Relaxed structures from a DFT study of these cases:
- a layer of atomic F on the Al-terminated NiAl(100) surface; 4.5 F atoms/nm²
- subsurface interstitial F under the Al-terminated NiAl(100) surface
- inward diffusion of F at the Al-terminated NiAl(100) surface
- outward diffusion of F at the Al-terminated NiAl(100) surface
- the transition state for diffusion of F into the Al-terminated NiAl(100) surface

They can include metastable forms, forms that only their symmetry keeps from distorting, and reference structures, such as a clean host or a free molecule. Many lattices were held, and may come from another functional. Learned potentials proposed many of the starting structures, and made any amorphous part.

A slab (40 Al, 3 F and 32 Ni atoms), relaxed in rev-vdW-DF2 with the first 24 atoms held:
75
Lattice="8.1419 0 0 0 8.1419 0 0 0 25" pbc="T T F"
Al 2.035 0 5.5
Al 6.106 0 5.5
Al 0 2.035 5.5
Al 4.071 2.035 5.5
Al 2.035 4.071 5.5
Al 6.106 4.071 5.5
Al 0 6.106 5.5
Al 4.071 6.106 5.5
Ni 0 0 6.939
Ni 4.071 0 6.939
Ni 2.035 2.035 6.939
Ni 6.106 2.035 6.939
Ni 0 4.071 6.939
Ni 4.071 4.071 6.939
Ni 2.035 6.106 6.939
Ni 6.106 6.106 6.939
Al 2.035 0 8.379
Al 6.106 0 8.379
Al 0 2.035 8.379
Al 4.071 2.035 8.379
Al 2.035 4.071 8.379
Al 6.106 4.071 8.379
Al 0 6.106 8.379
Al 4.071 6.106 8.379
Ni 2.031 2.033 9.831
Ni 6.105 2.029 9.838
Ni 0.001 4.072 9.847
Ni 4.069 4.074 9.842
Ni 2.036 6.111 9.833
Ni 6.109 6.107 9.831
Ni 0.003 8.139 9.827
Ni 4.071 8.141 9.83
Al 4.065 2.032 11.264
Al 8.136 2.028 11.268
Al 2.033 4.078 11.267
Al 6.106 4.065 11.264
Al 0.008 6.109 11.27
Al 4.071 6.114 11.269
Al 2.038 8.14 11.27
Al 6.11 8.136 11.267
Ni 4.079 0.008 12.715
Ni 2.028 2.03 12.677
Ni 6.092 2.015 12.693
Ni 4.071 4.072 12.675
Ni 8.134 4.062 12.699
Ni 2.048 6.127 12.731
Ni 6.112 6.104 12.681
Ni 0.003 8.139 12.716
Al 4.046 2.038 14.142
Al 8.132 2.006 14.139
Al 2.037 4.063 14.125
Al 6.082 4.061 14.141
Al -0.001 6.117 14.135
Al 4.108 6.119 14.135
Al 2.041 0.038 14.175
Al 6.119 8.109 14.174
Ni 0.003 4.073 15.519
Ni 6.064 1.948 15.635
Ni 4.02 4.092 15.618
Ni 2.06 6.149 15.585
Ni 4.093 0.025 15.718
Ni 1.996 2.051 15.743
Ni 6.182 6.1 15.75
Ni 0.026 8.096 15.77
Al 8.082 2.079 16.925
Al 6.104 4.014 16.943
Al 4.09 6.088 16.912
Al 4.058 2.097 16.955
Al 1.988 4.12 17.006
Al 0.071 6.014 17.017
Al 2.064 0.007 17.117
Al 6.119 8.12 17.142
F 1.008 5.059 18.355
F 6.103 0.026 18.84
F 2.043 8.05 18.812

A slab (40 Al, 3 F and 32 Ni atoms), relaxed in rev-vdW-DF2 with the first 24 atoms held:
75
Lattice="8.1419 0 0 0 8.1419 0 0 0 25" pbc="T T F"
Al 2.035 0 5.5
Al 6.106 0 5.5
Al 0 2.035 5.5
Al 4.071 2.035 5.5
Al 2.035 4.071 5.5
Al 6.106 4.071 5.5
Al 0 6.106 5.5
Al 4.071 6.106 5.5
Ni 0 0 6.939
Ni 4.071 0 6.939
Ni 2.035 2.035 6.939
Ni 6.106 2.035 6.939
Ni 0 4.071 6.939
Ni 4.071 4.071 6.939
Ni 2.035 6.106 6.939
Ni 6.106 6.106 6.939
Al 2.035 0 8.379
Al 6.106 0 8.379
Al 0 2.035 8.379
Al 4.071 2.035 8.379
Al 2.035 4.071 8.379
Al 6.106 4.071 8.379
Al 0 6.106 8.379
Al 4.071 6.106 8.379
Ni 4.074 0 9.829
Ni 8.139 0 9.829
Ni 2.035 2.033 9.839
Ni 6.106 2.033 9.829
Ni 4.073 4.071 9.839
Ni 8.14 4.071 9.839
Ni 2.036 6.109 9.839
Ni 6.107 6.109 9.829
Al 2.036 0 11.269
Al 6.107 0 11.272
Al 4.075 2.032 11.269
Al 8.138 2.031 11.269
Al 2.036 4.071 11.266
Al 6.107 4.071 11.269
Al 4.075 6.11 11.269
Al 8.138 6.11 11.269
Ni 4.077 0 12.713
Ni 8.136 -0.001 12.713
Ni 2.036 2.034 12.691
Ni 6.106 2.029 12.713
Ni -0.001 4.071 12.691
Ni 4.072 4.071 12.691
Ni 2.036 6.107 12.691
Ni 6.107 6.112 12.713
Al 4.074 2.032 14.135
Al 8.139 2.032 14.134
Al 4.075 6.11 14.135
Al 8.139 6.109 14.135
Al 6.107 0 14.185
Al 2.036 4.071 14.152
Al 6.107 4.07 14.151
Al 2.036 8.141 14.151
Ni 2.035 1.992 15.637
Ni 4.114 4.071 15.638
Ni 8.1 4.07 15.637
Ni 2.037 6.148 15.64
Ni 4.071 0 15.708
Ni 6.106 2.034 15.708
Ni 6.107 6.106 15.707
Ni 0 8.141 15.707
Al 0.025 2.059 16.923
Al 4.045 2.06 16.924
Al 0.026 6.081 16.924
Al 4.047 6.082 16.924
Al 2.036 4.069 16.956
Al 2.035 0 17.107
Al 6.107 4.07 17.106
Al 6.107 8.141 17.13
F 2.034 0.008 18.805
F 6.107 0 18.824
F 6.111 4.072 18.804

A slab (40 Al, 3 F and 32 Ni atoms), relaxed in rev-vdW-DF2 with the first 24 atoms held:
75
Lattice="8.1419 0 0 0 8.1419 0 0 0 25" pbc="T T F"
Al 2.035 0 5.5
Al 6.106 0 5.5
Al 0 2.035 5.5
Al 4.071 2.035 5.5
Al 2.035 4.071 5.5
Al 6.106 4.071 5.5
Al 0 6.106 5.5
Al 4.071 6.106 5.5
Ni 0 0 6.939
Ni 4.071 0 6.939
Ni 2.035 2.035 6.939
Ni 6.106 2.035 6.939
Ni 0 4.071 6.939
Ni 4.071 4.071 6.939
Ni 2.035 6.106 6.939
Ni 6.106 6.106 6.939
Al 2.035 0 8.379
Al 6.106 0 8.379
Al 0 2.035 8.379
Al 4.071 2.035 8.379
Al 2.035 4.071 8.379
Al 6.106 4.071 8.379
Al 0 6.106 8.379
Al 4.071 6.106 8.379
Ni 4.068 0.003 9.835
Ni 2.038 2.033 9.835
Ni 6.113 2.04 9.838
Ni 0 4.071 9.833
Ni 4.075 4.078 9.838
Ni 2.031 6.1 9.838
Ni 6.106 6.107 9.833
Ni 8.135 8.138 9.838
Al 6.103 0.004 11.267
Al 0.003 2.033 11.267
Al 4.084 2.05 11.261
Al 2.038 4.068 11.267
Al 6.113 4.078 11.273
Al 4.067 6.11 11.267
Al 8.134 6.1 11.273
Al 2.021 8.128 11.261
Ni 4.047 0.024 12.659
Ni 2.058 2.013 12.66
Ni 6.116 2.044 12.705
Ni 0.014 4.057 12.715
Ni 4.077 4.081 12.705
Ni 2.027 6.097 12.706
Ni 6.09 6.123 12.714
Ni 8.131 8.135 12.706
Al 6.053 0.025 14.137
Al 0.051 2.014 14.138
Al 2.057 4.02 14.138
Al 6.132 4.1 14.138
Al 8.112 6.08 14.138
Al 4.046 6.159 14.137
Al 2.042 0.009 14.16
Al 4.062 2.029 14.16
Ni 6.176 2.082 15.571
Ni 4.113 4.143 15.572
Ni 1.989 6.037 15.571
Ni 8.069 8.099 15.572
Ni 0.076 3.994 15.666
Ni 6.025 6.187 15.665
Ni 4.035 0.035 15.808
Ni 2.069 2.002 15.809
Al 6.121 0.082 17.029
Al 8.124 1.957 17.03
Al 4.168 2.135 16.967
Al 2.113 4.088 17.029
Al 6.156 4.125 16.985
Al 3.989 6.091 17.03
Al 8.088 6.058 16.985
Al 1.936 8.045 16.968
F 7.121 1.022 18.382
F 3.047 5.089 18.382
F 7.122 5.099 18.363

A slab (40 Al, 3 F and 32 Ni atoms), relaxed in rev-vdW-DF2 with the first 24 atoms held:
75
Lattice="8.1419 0 0 0 8.1419 0 0 0 25" pbc="T T F"
Al 2.035 0 5.5
Al 6.106 0 5.5
Al 0 2.035 5.5
Al 4.071 2.035 5.5
Al 2.035 4.071 5.5
Al 6.106 4.071 5.5
Al 0 6.106 5.5
Al 4.071 6.106 5.5
Ni 0 0 6.939
Ni 4.071 0 6.939
Ni 2.035 2.035 6.939
Ni 6.106 2.035 6.939
Ni 0 4.071 6.939
Ni 4.071 4.071 6.939
Ni 2.035 6.106 6.939
Ni 6.106 6.106 6.939
Al 2.035 0 8.379
Al 6.106 0 8.379
Al 0 2.035 8.379
Al 4.071 2.035 8.379
Al 2.035 4.071 8.379
Al 6.106 4.071 8.379
Al 0 6.106 8.379
Al 4.071 6.106 8.379
Ni 4.071 0 9.826
Ni 2.038 2.03 9.834
Ni 6.104 2.03 9.834
Ni 0 4.072 9.85
Ni 4.071 4.074 9.842
Ni 2.037 6.111 9.828
Ni 6.104 6.111 9.828
Ni 0 8.139 9.834
Al 0 2.028 11.266
Al 4.071 2.032 11.268
Al 2.038 4.072 11.265
Al 6.104 4.072 11.265
Al 0 6.112 11.268
Al 4.071 6.116 11.27
Al 2.038 8.139 11.271
Al 6.104 8.139 11.271
Ni 4.071 0.002 12.731
Ni 2.044 2.025 12.689
Ni 6.099 2.025 12.688
Ni 0 4.075 12.671
Ni 4.071 4.082 12.692
Ni 2.041 6.115 12.702
Ni 6.101 6.114 12.703
Ni 0 8.132 12.716
Al 0 2.014 14.114
Al 4.071 2.04 14.146
Al 2.05 4.076 14.13
Al 6.092 4.076 14.13
Al 0 6.117 14.145
Al 4.071 6.13 14.169
Al 2.041 8.131 14.173
Al 6.102 8.13 14.173
Ni -0.001 4.053 15.489
Ni 2.03 1.99 15.638
Ni 6.112 1.988 15.638
Ni 4.071 4.144 15.637
Ni 2.074 6.145 15.736
Ni 6.07 6.144 15.736
Ni 0.001 8.133 15.697
Ni 4.072 8.136 15.772
Al 0 2.094 16.924
Al 4.071 2.111 16.934
Al 1.996 4.043 16.936
Al 6.146 4.042 16.936
Al 0.001 6.031 16.944
Al 2.012 0.026 17.133
Al 6.132 0.024 17.133
Al 4.072 6.081 17.142
F 1.926 0.194 18.814
F 6.221 0.192 18.814
F 4.069 5.833 18.814

A slab (40 Al, 3 F and 32 Ni atoms), relaxed in rev-vdW-DF2 with the first 24 atoms held:
75
Lattice="8.1419 0 0 0 8.1419 0 0 0 25" pbc="T T F"
Al 2.035 0 5.5
Al 6.106 0 5.5
Al 0 2.035 5.5
Al 4.071 2.035 5.5
Al 2.035 4.071 5.5
Al 6.106 4.071 5.5
Al 0 6.106 5.5
Al 4.071 6.106 5.5
Ni 0 0 6.939
Ni 4.071 0 6.939
Ni 2.035 2.035 6.939
Ni 6.106 2.035 6.939
Ni 0 4.071 6.939
Ni 4.071 4.071 6.939
Ni 2.035 6.106 6.939
Ni 6.106 6.106 6.939
Al 2.035 0 8.379
Al 6.106 0 8.379
Al 0 2.035 8.379
Al 4.071 2.035 8.379
Al 2.035 4.071 8.379
Al 6.106 4.071 8.379
Al 0 6.106 8.379
Al 4.071 6.106 8.379
Ni 0 0.005 9.834
Ni 2.038 2.031 9.828
Ni 6.109 2.031 9.836
Ni 0 4.076 9.843
Ni 4.071 4.066 9.843
Ni 2.033 6.111 9.828
Ni 6.104 6.111 9.836
Ni 4.071 8.137 9.834
Al 2.036 0 11.27
Al 6.106 0 11.272
Al 0.007 2.041 11.265
Al 4.078 2.018 11.264
Al 2.035 4.071 11.26
Al 6.106 4.071 11.266
Al 4.064 6.101 11.264
Al 8.135 6.125 11.264
Ni 0.013 0.03 12.723
Ni 2.047 2.041 12.692
Ni 6.123 2.038 12.697
Ni 4.057 4.049 12.678
Ni 0.013 4.094 12.678
Ni 2.024 6.101 12.692
Ni 6.09 6.105 12.697
Ni 4.059 8.113 12.723
Al 6.107 0.001 14.136
Al 4.084 1.992 14.125
Al 0.044 2.087 14.139
Al 6.106 4.072 14.124
Al 4.027 6.056 14.14
Al 8.129 6.151 14.125
Al 2.036 0 14.164
Al 2.035 4.071 14.171
Ni 0 0.082 15.646
Ni 6.151 1.998 15.587
Ni 4.089 3.922 15.631
Ni 8.12 4.221 15.631
Ni 6.063 6.148 15.586
Ni 4.073 8.061 15.646
Ni 2.151 1.975 15.745
Ni 1.921 6.165 15.748
Al 0.026 2.148 16.913
Al 6.105 4.073 16.932
Al 4.046 5.995 16.914
Al 4.188 1.952 17.024
Al 2.035 4.07 16.967
Al 8.025 6.192 17.025
Al 2.037 0 17.113
Al 6.108 0.002 17.143
F 5.107 1.031 18.398
F 7.107 7.114 18.399
F 2.039 0.005 18.814

A slab (40 Al, 3 F and 32 Ni atoms), relaxed in rev-vdW-DF2 with the first 24 atoms held:
75
Lattice="8.1419 0 0 0 8.1419 0 0 0 25" pbc="T T F"
Al 2.035 0 5.5
Al 6.106 0 5.5
Al 0 2.035 5.5
Al 4.071 2.035 5.5
Al 2.035 4.071 5.5
Al 6.106 4.071 5.5
Al 0 6.106 5.5
Al 4.071 6.106 5.5
Ni 0 0 6.939
Ni 4.071 0 6.939
Ni 2.035 2.035 6.939
Ni 6.106 2.035 6.939
Ni 0 4.071 6.939
Ni 4.071 4.071 6.939
Ni 2.035 6.106 6.939
Ni 6.106 6.106 6.939
Al 2.035 0 8.379
Al 6.106 0 8.379
Al 0 2.035 8.379
Al 4.071 2.035 8.379
Al 2.035 4.071 8.379
Al 6.106 4.071 8.379
Al 0 6.106 8.379
Al 4.071 6.106 8.379
Ni 0.018 0.013 9.826
Ni 2.028 2.024 9.842
Ni 6.103 2.051 9.83
Ni 2.055 6.108 9.838
Ni 6.107 6.108 9.816
Ni 4.059 8.133 9.827
Ni 4.059 4.06 9.853
Ni 8.138 4.066 9.854
Al 6.108 0.021 11.218
Al 0.033 6.116 11.238
Al 0 2.041 11.283
Al 4.053 2.008 11.27
Al 2.019 4.061 11.275
Al 6.094 4.086 11.28
Al 4.086 6.098 11.289
Al 2.046 8.138 11.294
Ni 6.207 6.228 12.537
Ni 6.087 1.985 12.626
Ni 8.114 0 12.737
Ni 2.021 1.999 12.716
Ni 4.031 4.015 12.689
Ni 8.114 4.111 12.736
Ni 2.033 6.117 12.675
Ni 4.132 8.117 12.774
Al 6.107 3.853 14.107
Al 2.033 4.053 14.149
Al 4.063 2.004 14.194
Al 8.122 1.996 14.174
Al 3.93 6.14 14.155
Al 0.054 6.162 14.194
Al 2.024 8.134 14.211
Al 6.115 0.099 14.301
F 5.654 5.584 14.681
Ni 0.029 4.05 15.516
Ni 1.997 1.953 15.679
Ni 3.888 3.948 15.712
Ni 2.069 6.105 15.743
Ni 4.063 0.035 15.838
Ni 8.116 0.066 15.858
Ni 6.048 2.166 15.915
Ni 6.124 6.683 16.458
Al 0.025 2.189 17.039
Al 6.098 4.273 16.976
Al 0.081 6.027 17.037
Al 3.961 2.101 17.098
Al 1.963 4.052 17.112
Al 3.994 6.036 17.087
Al 2.002 0.006 17.194
Al 6.127 0.421 17.644
F 2.056 8.06 18.893
F 6.097 0.573 19.324

A slab (40 Al, 3 F and 32 Ni atoms), relaxed in rev-vdW-DF2 with the first 24 atoms held:
75
Lattice="8.1419 0 0 0 8.1419 0 0 0 25" pbc="T T F"
Al 2.035 0 5.5
Al 6.106 0 5.5
Al 0 2.035 5.5
Al 4.071 2.035 5.5
Al 2.035 4.071 5.5
Al 6.106 4.071 5.5
Al 0 6.106 5.5
Al 4.071 6.106 5.5
Ni 0 0 6.939
Ni 4.071 0 6.939
Ni 2.035 2.035 6.939
Ni 6.106 2.035 6.939
Ni 0 4.071 6.939
Ni 4.071 4.071 6.939
Ni 2.035 6.106 6.939
Ni 6.106 6.106 6.939
Al 2.035 0 8.379
Al 6.106 0 8.379
Al 0 2.035 8.379
Al 4.071 2.035 8.379
Al 2.035 4.071 8.379
Al 6.106 4.071 8.379
Al 0 6.106 8.379
Al 4.071 6.106 8.379
Ni 0 0.011 9.827
Ni 4.078 0.003 9.835
Ni 2.03 2.024 9.834
Ni 6.117 2.046 9.847
Ni 8.128 4.061 9.844
Ni 2.031 6.105 9.818
Ni 6.102 6.108 9.84
Ni 4.081 4.067 9.853
Al 2.029 4.054 11.24
Al 8.133 6.114 11.241
Al 6.125 0.014 11.269
Al -0.001 2.027 11.296
Al 4.078 2.036 11.265
Al 6.1 4.078 11.296
Al 4.069 6.1 11.257
Al 2.03 8.136 11.268
Ni 4.09 0.009 12.633
Ni 1.98 6.051 12.578
Ni 6.112 2.035 12.719
Ni 2.038 2.058 12.683
Ni 4.02 4.032 12.726
Ni 0.016 4.095 12.706
Ni 6.168 6.148 12.69
Ni 8.14 8.112 12.764
Al 4.189 6.043 14.02
Al 1.973 0.122 14.117
Al 6.08 0.021 14.227
Al 4.083 1.959 14.198
Al 0.022 2.062 14.185
Al 1.992 4.057 14.221
Al 6.141 4.093 14.159
Al 8.129 6.122 14.256
F 2.807 6.84 14.976
Ni 4.108 4.034 15.52
Ni 6.168 2.099 15.642
Ni 8.057 4.159 15.741
Ni 5.967 6.191 15.716
Ni 0.006 0.008 15.781
Ni 2.149 1.91 15.774
Ni 4.255 0.182 16.122
Ni 1.492 6.097 16.447
Al 0.039 2.114 16.971
Al 2.061 3.966 17.037
Al 3.921 6.051 17.016
Al 6.011 4.079 17.088
Al 6.213 0.173 17.241
Al 4.144 2.209 17.19
Al 2.047 0.068 17.42
Al 7.674 6.088 17.455
F 6.869 7.289 18.666
F 1.893 0.405 19.08

A slab (40 Al, 3 F and 32 Ni atoms), relaxed in rev-vdW-DF2 with the first 24 atoms held:
75
Lattice="8.1419 0 0 0 8.1419 0 0 0 25" pbc="T T F"
Al 2.035 0 5.5
Al 6.106 0 5.5
Al 0 2.035 5.5
Al 4.071 2.035 5.5
Al 2.035 4.071 5.5
Al 6.106 4.071 5.5
Al 0 6.106 5.5
Al 4.071 6.106 5.5
Ni 0 0 6.939
Ni 4.071 0 6.939
Ni 2.035 2.035 6.939
Ni 6.106 2.035 6.939
Ni 0 4.071 6.939
Ni 4.071 4.071 6.939
Ni 2.035 6.106 6.939
Ni 6.106 6.106 6.939
Al 2.035 0 8.379
Al 6.106 0 8.379
Al 0 2.035 8.379
Al 4.071 2.035 8.379
Al 2.035 4.071 8.379
Al 6.106 4.071 8.379
Al 0 6.106 8.379
Al 4.071 6.106 8.379
Ni 4.067 0.011 9.83
Ni 8.138 0.007 9.831
Ni 2.042 2.028 9.837
Ni 6.095 2.048 9.837
Ni 2.039 6.102 9.823
Ni 6.109 6.102 9.835
Ni 4.083 4.057 9.851
Ni 8.135 4.071 9.855
Al 6.093 0.013 11.249
Al 4.077 6.105 11.243
Al 4.068 2.03 11.3
Al 8.136 2.046 11.26
Al 2.042 4.053 11.256
Al 6.11 4.074 11.299
Al 0.002 6.107 11.259
Al 2.038 8.14 11.27
Ni 8.098 0.038 12.612
Ni 2.087 6.063 12.59
Ni 6.109 2.022 12.72
Ni 2.018 2.054 12.709
Ni 0.033 4.033 12.726
Ni 4.066 4.082 12.723
Ni 6.045 6.148 12.679
Ni 4.111 8.113 12.727
Al 8 6.034 14.016
Al 2.177 0.114 14.096
Al 6.125 0.014 14.247
Al 4.078 2.035 14.188
Al 8.124 1.989 14.227
Al 2.06 4.086 14.228
Al 6.086 4.068 14.18
Al 4.075 6.117 14.25
F 1.083 7.054 14.944
Ni 4.112 4.062 15.644
Ni 8.13 4.129 15.559
Ni 6.056 2.035 15.739
Ni 1.964 1.914 15.753
Ni 6.237 6.203 15.787
Ni 4.055 8.09 15.867
Ni 7.94 0.206 16.169
Ni 2.382 5.992 16.254
Al 4.029 2.083 16.996
Al 2.041 3.929 17.11
Al 6.147 4.068 17.066
Al 0.096 6.066 17.089
Al 8.097 2.25 17.164
Al 4.348 5.988 17.25
Al 2.019 0.015 17.393
Al 6.004 0.096 17.371
F 2.209 0.292 19.055
F 5.903 8.12 19.061

A slab (40 Al, 3 F and 32 Ni atoms), relaxed in rev-vdW-DF2 with the first 24 atoms held:
75
Lattice="8.1419 0 0 0 8.1419 0 0 0 25" pbc="T T F"
Al 2.035 0 5.5
Al 6.106 0 5.5
Al 0 2.035 5.5
Al 4.071 2.035 5.5
Al 2.035 4.071 5.5
Al 6.106 4.071 5.5
Al 0 6.106 5.5
Al 4.071 6.106 5.5
Ni 0 0 6.939
Ni 4.071 0 6.939
Ni 2.035 2.035 6.939
Ni 6.106 2.035 6.939
Ni 0 4.071 6.939
Ni 4.071 4.071 6.939
Ni 2.035 6.106 6.939
Ni 6.106 6.106 6.939
Al 2.035 0 8.379
Al 6.106 0 8.379
Al 0 2.035 8.379
Al 4.071 2.035 8.379
Al 2.035 4.071 8.379
Al 6.106 4.071 8.379
Al 0 6.106 8.379
Al 4.071 6.106 8.379
Ni 0.007 0.016 9.819
Ni 2.036 2.021 9.839
Ni 6.098 2.029 9.837
Ni 0.004 4.073 9.817
Ni 2.051 6.116 9.84
Ni 6.098 6.111 9.834
Ni 4.061 8.132 9.84
Ni 4.075 4.066 9.858
Al 2.046 4.062 11.246
Al 0.008 6.137 11.236
Al 2.037 0.003 11.299
Al -0.001 2.043 11.28
Al 4.054 2.014 11.285
Al 6.112 4.073 11.258
Al 4.083 6.102 11.297
Al 6.104 8.138 11.268
Ni 0.067 4.151 12.558
Ni 6.095 2.013 12.671
Ni 4.013 4.035 12.689
Ni 2.026 6.081 12.728
Ni 6.166 6.142 12.731
Ni 0.006 8.135 12.688
Ni 4.065 8.128 12.729
Ni 2.008 2.056 12.78
Al 5.998 4.135 14.003
Al 6.092 0.017 14.19
Al 0.026 1.888 14.171
Al 4.093 1.99 14.213
Al 0.027 6.146 14.187
Al 4.045 6.106 14.172
Al 2.034 8.113 14.218
Al 2.072 4.057 14.28
F 7.504 3.518 14.905
Ni 4.226 4.026 15.578
Ni 2.065 1.962 15.749
Ni 2.062 6.09 15.747
Ni 6.05 6.171 15.68
Ni 3.998 8.087 15.786
Ni 8.067 8.136 15.818
Ni 5.972 1.749 15.945
Ni 0.695 4.026 16.498
Al 6.278 4.019 16.92
Al 4.111 6.036 17.037
Al 8.098 6.1 17.003
Al 8.117 1.933 17.129
Al 4.047 1.996 17.146
Al 2.013 8.074 17.191
Al 6.048 8.014 17.313
Al 2.583 4.058 17.641
F 1.942 0.015 18.89
F 6.154 7.905 19.006

A slab (40 Al, 3 F and 32 Ni atoms), relaxed in rev-vdW-DF2 with the first 24 atoms held:
75
Lattice="8.1419 0 0 0 8.1419 0 0 0 25" pbc="T T F"
Al 2.035 0 5.5
Al 6.106 0 5.5
Al 0 2.035 5.5
Al 4.071 2.035 5.5
Al 2.035 4.071 5.5
Al 6.106 4.071 5.5
Al 0 6.106 5.5
Al 4.071 6.106 5.5
Ni 0 0 6.939
Ni 4.071 0 6.939
Ni 2.035 2.035 6.939
Ni 6.106 2.035 6.939
Ni 0 4.071 6.939
Ni 4.071 4.071 6.939
Ni 2.035 6.106 6.939
Ni 6.106 6.106 6.939
Al 2.035 0 8.379
Al 6.106 0 8.379
Al 0 2.035 8.379
Al 4.071 2.035 8.379
Al 2.035 4.071 8.379
Al 6.106 4.071 8.379
Al 0 6.106 8.379
Al 4.071 6.106 8.379
Ni 4.043 0.009 9.825
Ni 2.041 2.02 9.833
Ni 6.105 2.004 9.805
Ni 2.026 6.128 9.84
Ni 0.024 8.135 9.827
Ni 0.014 4.089 9.871
Ni 4.076 4.095 9.897
Ni 6.101 6.086 9.871
Al 6.144 3.964 11.135
Al 6.106 0.05 11.183
Al 2.016 4.068 11.238
Al 0.016 2.016 11.293
Al 4.074 2.029 11.308
Al 4.056 6.142 11.307
Al 8.137 6.116 11.33
Al 2.04 8.129 11.312
Ni 6.143 1.871 12.74
Ni 0.042 0.024 12.78
Ni 4.061 0.03 12.783
Ni 2.039 1.954 12.759
Ni 0.205 3.977 12.763
Ni 3.761 3.996 12.756
F 5.906 4.617 12.843
Ni 2.034 6.102 12.754
Ni 6.14 6.629 12.811
Al 0.013 6.144 14.238
Al 2.034 0.004 14.294
Al 0.024 1.989 14.264
Al 4.064 2.004 14.253
Al 2.021 4.083 14.299
Al 4.036 6.175 14.255
Al 6.104 0.086 14.432
Al 6.155 3.822 14.467
Ni 0.03 4.09 15.644
Ni 4.082 4.091 15.599
Ni 2.031 2.027 15.848
Ni 6.1 6.068 15.765
Ni 0.003 0.015 15.946
Ni 4.036 0.026 15.941
Ni 2.022 6.204 15.853
Ni 6.096 1.926 16.014
Al 0.019 2.136 17.13
Al 4.037 2.152 17.129
Al 2.05 4.108 17.115
Al 4.073 6.025 17.07
Al 8.122 6.031 17.082
Al 6.103 4.079 17.19
Al 2.024 0.022 17.335
Al 6.09 8.058 17.342
F 2.041 0.018 19.03
F 6.093 7.977 19.034

A slab (40 Al, 3 F and 32 Ni atoms), relaxed in rev-vdW-DF2 with the first 24 atoms held:
75
Lattice="8.1419 0 0 0 8.1419 0 0 0 25" pbc="T T F"
Al 2.035 0 5.5
Al 6.106 0 5.5
Al 0 2.035 5.5
Al 4.071 2.035 5.5
Al 2.035 4.071 5.5
Al 6.106 4.071 5.5
Al 0 6.106 5.5
Al 4.071 6.106 5.5
Ni 0 0 6.939
Ni 4.071 0 6.939
Ni 2.035 2.035 6.939
Ni 6.106 2.035 6.939
Ni 0 4.071 6.939
Ni 4.071 4.071 6.939
Ni 2.035 6.106 6.939
Ni 6.106 6.106 6.939
Al 2.035 0 8.379
Al 6.106 0 8.379
Al 0 2.035 8.379
Al 4.071 2.035 8.379
Al 2.035 4.071 8.379
Al 6.106 4.071 8.379
Al 0 6.106 8.379
Al 4.071 6.106 8.379
Ni 4.071 0.005 9.834
Ni 2.033 2.031 9.828
Ni 6.103 2.031 9.836
Ni 4.072 4.076 9.844
Ni 8.141 4.066 9.843
Ni 2.038 6.111 9.828
Ni 6.109 6.111 9.836
Ni 0 8.137 9.834
Al 2.035 0 11.27
Al 6.106 -0.001 11.273
Al 4.064 2.041 11.264
Al 8.135 2.017 11.265
Al 2.035 4.072 11.259
Al 6.106 4.07 11.267
Al 0.007 6.101 11.264
Al 4.078 6.124 11.265
Ni 4.057 0.03 12.723
Ni 2.024 2.041 12.689
Ni 6.09 2.036 12.698
Ni 0.014 4.049 12.679
Ni 4.057 4.093 12.68
Ni 2.046 6.101 12.69
Ni 6.123 6.104 12.698
Ni 0.013 8.112 12.723
Al 8.131 1.99 14.126
Al 4.026 2.085 14.141
Al 6.107 4.069 14.126
Al 0.044 6.055 14.14
Al 4.082 6.152 14.124
Al 6.106 8.141 14.136
Al 2.035 0.001 14.166
Al 2.034 4.07 14.171
Ni 4.071 0.081 15.647
Ni 6.063 1.991 15.588
Ni 8.12 3.916 15.634
Ni 4.089 4.219 15.623
Ni 6.149 6.144 15.587
Ni 8.141 8.059 15.647
Ni 2.15 6.17 15.748
Ni 1.92 1.977 15.755
Al 4.046 2.148 16.915
Al 6.103 4.068 16.933
Al 0.024 5.992 16.913
Al 8.022 1.947 17.028
Al 2.036 4.074 16.966
Al 4.187 6.187 17.024
Al 2.035 0 17.117
Al 6.104 8.137 17.144
F 7.102 1.024 18.401
F 5.103 7.11 18.399
F 2.035 8.14 18.818

A slab (40 Al, 3 F and 32 Ni atoms), relaxed in rev-vdW-DF2 with the first 24 atoms held:
75
Lattice="8.1419 0 0 0 8.1419 0 0 0 25" pbc="T T F"
Al 2.035 0 5.5
Al 6.106 0 5.5
Al 0 2.035 5.5
Al 4.071 2.035 5.5
Al 2.035 4.071 5.5
Al 6.106 4.071 5.5
Al 0 6.106 5.5
Al 4.071 6.106 5.5
Ni 0 0 6.939
Ni 4.071 0 6.939
Ni 2.035 2.035 6.939
Ni 6.106 2.035 6.939
Ni 0 4.071 6.939
Ni 4.071 4.071 6.939
Ni 2.035 6.106 6.939
Ni 6.106 6.106 6.939
Al 2.035 0 8.379
Al 6.106 0 8.379
Al 0 2.035 8.379
Al 4.071 2.035 8.379
Al 2.035 4.071 8.379
Al 6.106 4.071 8.379
Al 0 6.106 8.379
Al 4.071 6.106 8.379
Ni 2.038 2.041 9.833
Ni 6.111 2.04 9.824
Ni 2.024 6.094 9.837
Ni 6.113 6.112 9.836
Ni 4.068 8.136 9.83
Ni 8.137 8.132 9.829
Ni 0.011 4.084 9.853
Ni 4.064 4.071 9.855
Al 0.007 2.037 11.245
Al 2.023 8.13 11.247
Al 6.109 0.001 11.27
Al 4.072 2.035 11.259
Al 2.039 4.068 11.298
Al 6.112 4.087 11.259
Al 4.065 6.098 11.259
Al 8.138 6.112 11.3
Ni 6.156 2.075 12.594
Ni 4.025 8.103 12.606
Ni 0.047 0.027 12.721
Ni 1.977 1.993 12.685
Ni 4.101 4.113 12.722
Ni 8.136 4.059 12.724
Ni 2.037 6.121 12.719
Ni 6.086 6.087 12.716
Al 3.935 2.116 14.017
Al 6.258 8.033 14.091
Al 0 2.025 14.246
Al 2.019 4.075 14.181
Al 6.129 4.052 14.231
Al 0.008 6.109 14.189
Al 4.052 6.15 14.229
Al 2.051 8.127 14.25
F 5.118 1.045 14.943
Ni 4.067 4.005 15.565
Ni 0.043 4.087 15.637
Ni 1.99 6.106 15.744
Ni 2.152 1.94 15.789
Ni 6.038 6.231 15.751
Ni 8.112 0.06 15.88
Ni 6.419 2.176 16.214
Ni 3.854 7.932 16.181
Al 8.102 6.064 17.002
Al 4.153 2.077 17.092
Al 2.072 4.071 17.063
Al 6.119 4.222 17.124
Al 0.244 2.163 17.224
Al 4.028 5.89 17.169
Al 1.918 8.054 17.387
Al 6.084 8.139 17.39
F 1.853 0.005 19.079
F 6.281 7.881 19.054
